Computed values

Crystal; Space group; Case; Functional; Remark; Surface energy [J/m²]
ZrAl2; Fd-3m; (331) surface; r2SCAN; -; 1.89
hexagonal Hf₂GaC(0001) surface; P6₃/mmc, no. 194; -; r2SCAN; -; 2.20
monoclinic CuSi₂Sb₃(22-1) surface; Cc, no. 9; -; r2SCAN; -; 0.65
Ag2SnSe3; Cmc21; (100) surface; r2SCAN; -; 0.16
hexagonal HoMgGe(20-21) surface; P-62m, no. 189; -; r2SCAN; -; 1.04
B2 ScIr(111) surface; Pm-3m, no. 221; -; r2SCAN; -; 2.32
orthorhombic Mg₃HgO₄(010) surface; Pmn2₁, no. 31; -; r2SCAN; -; 1.03
orthorhombic YOs₂SiC(111) surface; Cmcm, no. 63; -; r2SCAN+rVV10; -; 2.42
rhombohedral Y₂MgO(0001) surface; R-3m, no. 166; -; r2SCAN; -; 0.97
inverse spinel magnesium indium oxide(101) surface; Imma, no. 74; -; r2SCAN; -; 1.65
triclinic Sr₄ZrN₄(011) surface; P-1, no. 2; -; r2SCAN; -; 0.86
NaAuO2; P21/c; (100) surface; r2SCAN; -; 0.83
SrLa3MgAlO8; Amm2; (110) surface; r2SCAN; -; 1.20
La3Pd4In7; C2/m; (010) surface; r2SCAN+rVV10; -; 1.20
Y3Cu2Ga; P-3m1; (01-13) surface; r2SCAN+rVV10; -; 1.39
cubic CuInAl₄S₈(311) surface; F-43m, no. 216; -; r2SCAN; may be polar; 0.68
B1 yttrium monophosphide(100) surface; -; -; r2SCAN; -; 0.81
L12 Pt3Sn; Pm-3m; (221) surface; r2SCAN; -; 1.51
orthorhombic NbNi₂B₂(110) surface; Pmmn, no. 59; -; r2SCAN; -; 2.30
rhombohedral Ba₃Sc₄O₉(01-12) surface; R-3m, no. 166; -; r2SCAN; -; 0.93
triclinic Y₁₆WMo₁₅O₄₈(01-1) surface; P-1, no. 2; -; r2SCAN+U; -; 1.66
hexagonal YCo₆P₄(10-10) surface; P-6m2, no. 187; -; r2SCAN; -; 1.71
ZrMoMn; Imma; (101) surface; r2SCAN; -; 2.33
cubic Ba₃Rh₄Zn₄(211) surface; I-43m, no. 217; -; r2SCAN; -; 0.99
LaNi4O(AsO3)(AsO4)2; P1; (111) surface; r2SCAN; may be polar; 0.72
rhombohedral Ca₄RuO₆(11-20) surface; R-3c, no. 167; -; r2SCAN; -; 0.99
NbSn2; P6222; (10-12) surface; r2SCAN; -; 1.20
cubic Ag₂₆HgF₂₇(100) surface; Fm-3m, no. 225; -; r2SCAN; -; 0.37
tetragonal Hg₃ZnTe₄(101) surface; I-42m, no. 121; -; r2SCAN; -; 0.24
triclinic In₅SnSb₃Te(232) surface; P1, no. 1; -; r2SCAN; -; 0.44
cubic MnFeCoNi(111) surface; F-43m, no. 216; -; r2SCAN; -; 2.53
hexagonal HfMo₂(11-22) surface; P6₃/mmc, no. 194; -; r2SCAN; -; 2.93